{"formula": "Cd5ZnS4Te2", "sg": "P3m1", "xc": "GGA-PBEsol", "B0 [GPa]": 53}